Computed values

| formula | symmetry | case | theory | remark | calculated electronic band gap [eV] | measured |
|---|---|---|---|---|---|---|
| ScAl3O6 | R3 | - | HSE06 | - | 7.18 | - |
| orthorhombic GeS | Pnma | - | HSE06@PBE | - | 1.97 | band gap = 1.6 eV |
| InC | P63/mmc | (0001) surface, 12.5 Å film | r2SCAN | - | 0.00 | - |
| V2CdMnO7 | C2 | - | r2SCANh | not the ground state; doubtful: the result may owe much to the strain of another method's geometry | 0.93 | - |